According to PBE0@PBE, WMoO6 [P4mm] (at 1.5 GPa) has a calculated electronic band gap of 2.42 eV.
At the PBEsol level, B<sub>4</sub>N<sub>3</sub>P [Cm] ((001) plane strained biaxially by -1.5%) shows a volume per atom of 7.1 A^3/atom.
At the TPSS level, Ba2GaTaO6 [P4/mmm] (remark: doubtful) shows an electron effective mass of 0.43 m₀.
At the r2SCAN level, In4GaAlAs6 [P3m1] shows a volume per atom of 26.6 A^3/atom.
According to LDA, SnGe6C [P3m1] has a density of states within about 0.2 eV of the Fermi energy of 0.046 states/eV per atom.
At the PBE level, CdPbSeTe [P3m1] shows a ΔH<sub>f</sub> of -0.39 eV/atom.
According to AM05, GeSi<sub>2</sub> [Cm] (remark: doubtful) has an electron effective mass of 0.29 m₀.
According to PBEsol, WN2 [Fd-3m] (remark: doubtful) has a harmonic mean of the directional hole effective masses of 0.344 m₀.
At the MACE-MPA-0 (machine-learned potential) level, AgAs<sub>2</sub> [Pa-3] shows a volume per atom of 21.7 A^3/atom.
According to PET-OMat-S (machine-learned potential), Rh<sub>5</sub>Ni [P-6m2] has a ΔH<sub>f</sub> of 0.06 eV/atom.
At the GFN1-xTB (tight binding) level, NbWMo<sub>2</sub>S<sub>8</sub> [Pmm2] (ε = -3% along [100], all other strain components zero) shows a density of states within about 0.4 eV of the Fermi energy of 0.282 states/eV per atom, an energy difference ΔE with respect to the unstrained lattice of 7.423 meV per atom and a stress along the uniaxial loading direction (positive for tension) of -5.047 GPa.
According to PBEsol, Cd<sub>3</sub>MnO<sub>4</sub> [Pm-3m] has a volume per atom of 12.5 A^3/atom.
At the r2SCAN level, Hf<sub>3</sub>SiCN<sub>3</sub> [P4mm] shows a calculated electronic band gap of 0.00 eV.
At the PET-OMat-S (machine-learned potential) level, YAl4N5 [I4/mmm] shows a minimum optical phonon frequency ω<sub>min</sub> at the Γ point (imaginary modes negative) of -165.4 cm-1.
At the PBEsol level, cubic CoGe ([001]–[110] shear strain: +5.4%) shows a mean distance to the closest neighbouring atom of 2.354 angstrom, a min. Ge–1NN distance of 2.325 angstrom and a largest Ge–ligand distance in the first coordination shell of 2.911 angstrom.
At the PBEsol level, Sc7AlN8 [Fmm2] shows a harmonic mean of the directional hole effective masses of 0.362 m₀.
According to SevenNet-l3i5 (machine-learned potential), Sc<sub>2</sub>Ga<sub>2</sub>YN<sub>5</sub> [I-4m2] has a ΔH<sub>f</sub> of -1.10 eV/atom.
At the PET-OMAD-S (machine-learned potential) level, In2GaAl2P5 [Cm] shows a ΔH<sub>f</sub> of -0.38 eV/atom.
According to B3LYP, CoCO3 [R-3c] has a calculated minimum direct band gap of 4.598 eV and a maximum local spin moment of 2.632 Bohr magnetons.
In experiments on Fe3Si (Fm-3m) at ambient pressure, a = 5.64 Å. In experiments on Fe3Si (cubic, Fm-3m) at ambient pressure, the density is 7.23 g/cm³. According to PBE, D03 Fe<sub>3</sub>Si (pressurized to 20 GPa) has an a-axis length of 5.452 angstrom, a theoretical density of 8.017 g/cm^3, a mean distance to the closest neighbouring atom of 2.361 angstrom, a min. Si–1NN distance of 2.361 angstrom, a largest Si–ligand distance in the first coordination shell of 2.361 angstrom and a volume strain ε<sub>V</sub> of -7.713 %.
According to vdW-DF-C09, MnFe<sub>2</sub>Pd<sub>4</sub>Ni<sub>5</sub> [Pmm2] has a density of states within about 0.4 eV of the Fermi energy of 0.858 states/eV per atom, a spin polarization near E<sub>F</sub> of -39.93 % and a maximum local spin moment of 3.430 Bohr magnetons.
According to PET-OMat-S (machine-learned potential), MnZn4Se5 [R3m] has a volume per atom of 24.1 A^3/atom.
Experiment gives Th2Cu (I4/mcm) a band gap of 0 eV (a metal, no gap). At the r2SCAN+rVV10 level, Th<sub>2</sub>Cu [I4/mcm] shows a calculated electronic band gap of 0.00 eV.
At the optB88-vdW level, ordered Zr<sub>0.5</sub>Ti<sub>0.5</sub>NI [Pmm2] (ε = -2.4% along [100], all other strain components zero) shows an energy difference ΔE with respect to the unstrained lattice of 6.962 meV per atom and a stress along the uniaxial loading direction (positive for tension) of -4.095 GPa.